Simulation summary

Q: What does WC give for a sheet of InS (on the lattice of InSe)?
A: The ionization potential (IP) is 6.1 eV.